DFT results

Crystal, Symmetry, System, Theory, Remark, Result
NaNbO3, R3m, -, DFT (r2SCAN), doubtful, mean nearest-neighbour distance 2.009 Å; shortest bond length from O to its first coordination sphere 1.884 Å; longest O bond length in the first coordination shell 2.095 Å
HfSi, Pnma, on the lattice of IrSi, DFT (PBE), -, mean nearest-neighbour distance 2.432 Å; average nearest-neighbor distance at the 6-coordinate Hf site 2.565 Å